First-principles data

Crystal & Symmetry & System & Method & Result \\
\hline
orthorhombic CaVO3 & Pnma & (100) surface & r²SCAN & work function 3.84 eV \\
yttrium gold sulfide YAuS$_2$ & R$\bar{3}$m, rhombohedral & (01$\bar{1}$5) face & r²SCAN & surface energy 0.51 J/m2 \\
hexagonal TaPaRb$_{2}$O$_{6}$ & P6$_{3}$/mmc & - & r²SCAN & volume 15.9 Å³/atom \\
LiTiSiO$_4$ & P4$_1$22, tetragonal & - & HSE06 & calculated least direct gap 2.91 eV; density 3.69 g/cm³; energy above competing phases 34 meV/atom \\
CaLaZn(PO$_4$)F$_4$ & I$\bar{4}$, tetragonal & - & r²SCAN & density 4.51 g/cm³; energy above competing phases 91 meV/atom; cohesive energy 5.44 eV/atom \\
zinc palladium oxide Zn$_{28}$PdO$_{30}$ & P31m, trigonal & ion: Ni2+, site: Zn & NEVPT2 & energy of Ni²⁺'s ³T2 band 1.05 eV; energy of Ni²⁺'s ³T1(F) band 1.78 eV; energy of Ni²⁺'s ³T1(P) band 3.39 eV \\
zinc indium telluride Zn$_5$InTe$_6$ & R3m, rhombohedral & - & r²SCAN & density 5.70 g/cm³; energy above competing phases 34 meV/atom; cohesive energy 2.47 eV/atom \\
CuInTiS4 & P4122 & (110) surface & r2SCAN+rVV10 & ionization energy 5.73 eV \\
Zr$_2$Ta$_4$Ni$_6$Al intermetallic & R$\bar{3}$m, rhombohedral & - & r²SCAN & density 11.41 g/cm³; energy above competing phases 44 meV/atom; cohesive energy 6.12 eV/atom; states at Fermi level 0.82 per eV per atom \\
Zr$_2$TeI$_2$ & P$\bar{6}$2c, hexagonal & - & rev-vdW-DF2 & barrier to sliding 0.26 meV/Å²; barrier to sliding, at the harder gap if there are two 0.26 meV/Å² \\
tetragonal β-bismuth trioxide & - & - & the study of doping limits (r2SCAN, against HSE06's band edges) & n-type doping limit below the conduction-band bottom 0.00 eV \\
yttrium bismuth oxide Y$_3$BiO$_6$ & Ia$\bar{3}$, cubic & neutral vacant Bi site & r²SCAN & change of the net moment by a vacancy 1 μB \\